the reaction Mo((CH3)3CN)2(N(CH3)2)2* → Mo((CH3)3CN)(N(CH3)2)2* + (CH3)3CN* on Mo(321) precovered with 5.4 Al per nm², 1.67 nm² cell / r2SCAN+rVV10//rev-vdW-DF2 (remark: the same calculation in rev-vdW-DF2 missed its lab check on clean surfaces' barriers) / activation barrier from the adsorbed reactant 0.30 eV / energy of the transition state relative to the gas-phase reactant -3.11 eV
bond scission in SiH2Br2* yielding SiHBr2* + H* on Si-terminated HfSi(210) (axes chosen so that b < c < a) / rev-vdW-DF2 (remark: this method missed its lab check; it probably has a faster way to split) / activation barrier from the adsorbed reactant 0.42 eV / energy of the transition state relative to the gas-phase reactant -1.62 eV